{"compound": "(110)-oriented tetragonal ordered In₀.₅Ga₀.₅Sb surface", "space_group": "No. 122", "system": "11.2 Å thick film", "method": "r²SCAN", "E_surf [J/m²]": 0.51}